Computed values

WS2O in Cmme
functional: revTPSS
remark: doubtful: it includes the strain energy of another functional's geometry
mixing enthalpy with respect to P4/nmm WO3 and P4/nmm WS3: -7.560 meV/atom